First-principles data

Crystal	Space group	Method	Energy spacing of the two uppermost valence bands [eV]
NaCsSiF₆	P312	DFT (r2SCAN)	0.00
Pb3O2(SO4)	Cmcm	r²SCAN+rVV10	0.00
C₁₃H₉F₂NO	P1̄	r²SCAN+rVV10	0.00
Mo₂AlBi₃O₁₂	C2/c	DFT (r2SCAN)	0.00
CsRbNa2S2	P4mm	r²SCAN+rVV10	0.00
SrNa₂F₄	I4₁/amd	DFT (r2SCAN)	0.00
Pb4O2(SO4)(OH)2	P-1	r²SCAN+rVV10	0.31
YGaO3	P63/mmc	DFT (r2SCAN)	0.33
AlTl₂NaBr₆	P3̄m1	r²SCAN+rVV10	0.15
C₁₂H₁₆O₅	P1̄	r²SCAN+rVV10	0.33
Ag₂SrF₄	Cmmm	DFT (r2SCAN)	0.08
sodium hexafluorotantalate (NaTaF₆)	Fm3̄m	DFT (r2SCAN)	0.00
ZrPm₂Cs₂Se₆	C2/m	r²SCAN+rVV10	0.00
Tl₂Na₃I₅	R3̄m	r²SCAN+rVV10	0.33
CuLuS₂	P3m1	DFT (r2SCAN)	0.00
BaSrCe2O6	P21/m	DFT (r2SCAN)	0.00